crystal & space group & case & method & remark & RPBE energy of the N$_2$ dissociation transition state relative to the gas-phase molecule and clean surface [eV] \\
\hline
NbMo$_5$(001) surface & Cmmm & - & RPBE & on the NbMo2 side of (001), next to Mo and Nb, at a higher saddle than the lowest, with the bond at 1.18 Å & -0.187 \\
Th$_2$CoC(010) surface & Cmcm & - & RPBE & on the Th side of (010), nearest to Co and Th, at a higher saddle than the lowest, with the bond at 1.19 Å & 0.328 \\
Nb$_3$Mo$_7$(31$\bar{2}$) surface & C2/m & - & RPBE & on (31−2), next to Mo and Nb, at a higher saddle than the lowest, with the bond at 1.19 Å & -0.268 \\
PrRu2B & Pnma & (001) surface & RPBE & on (001), next to B and Ru, at a higher saddle than the lowest, with the bond at 1.24 Å & 0.882 \\
Hf$_3$BN$_2$(010) surface & Immm & - & RPBE & on (010), next to B and Hf, at a higher saddle than the lowest, with the bond at 1.30 Å & 1.315 \\
IrBe(110) surface & Pm$\bar{3}$m & - & RPBE & on (110), next to Be and Ir, at a higher saddle than the lowest, with the bond at 1.26 Å & 1.36 \\
Ti$_6$GaSi(20$\bar{2}$1) surface & P$\bar{6}$m2 & - & RPBE & on the Ti3Ga side of (20−21), next to Ti, at a higher saddle than the lowest, with the bond at 1.23 Å & -1.095 \\
Tm$_2$GeTe(10$\bar{1}$4) surface & R$\bar{3}$m & - & RPBE & on (10−14), next to Ge and Tm, at a higher saddle than the lowest, with the bond at 1.44 Å & 1.772 \\